Computed values

LDA run on TiSnS4 [P2/m] finished: DOS within ~0.2 eV of EF = 0.201 states/eV per atom
PW91 run on K2NiF4-type Ba2SnO4 (001), film 19.8 angstroms in thickness (remark: doubtful: it includes the strain energy of another functional's geometry) finished: specific surface energy = 0.4 J/m2
MACE-MPA-0 (machine-learned potential) run on MgCdZn3O5 [Cm] finished: incompressibility = 114 GPa
PBE run on Y2Si3N4O3 [P-421m], (100) surface, 7.6 Å film (remark: doubtful: it includes the strain energy of another functional's geometry) finished: specific surface energy = 2.4 J/m2
GFN1-xTB (tight binding) run on Si7C [P-43m] finished: DOS within ~0.4 eV of EF = 0.214 states/eV per atom, highest Γ-point phonon frequency of the simulation cell = 465.8 cm^-1, ΔH_mix from the Fd-3m end members C and Si = 172.6 meV per atom
PBEsol run on Hf4CN3 [Cmmm], neutral vacant Hf site (next to 2 C and 4 N), 32 atoms/cell finished: average outward displacement of the defect's nearest neighbors = 0.085 angstrom, largest atomic shift in the host crystal = 0.105 angstrom
PBE+D3(BJ) run on 4H-SnS2 [P63mc], sheet, 2 layers finished: cleaving energy = 0.3 J/m2
PET-MAD-S 1.6 (machine-learned potential) run on Ru2GeSi (001) [P2_1], film 4.8 angstroms in thickness finished: specific surface energy = 2.3 J/m2
optB88-vdW run on SnGe2SiO8 [Pm] (remark: doubtful: it includes the strain energy of another functional's geometry) finished: E_mix (ref. Ge3SiO8 and Sn3SiO8, both P2/m) = 29.76 meV per atom
PBE run on YAlGe (010) [Cmcm], film 5.2 angstroms in thickness (remark: doubtful) finished: DOS within ~0.2 eV of EF = 0.390 states/eV per atom
MACE-MPA-0 (machine-learned potential) run on TiAl5 [P-62m] finished: ΔH_mix from the P63/mmc end members Ti and Al = -141.1 meV per atom
PBE run on Ga4PAs3 [R3m] finished: a-axis length = 4.021 angstrom, lattice parameter c = 39.39 angstrom, density = 4.827 g/cm3, average nearest-neighbour interatomic distance = 2.446 angstrom, minimum interatomic distance = 2.389 angstrom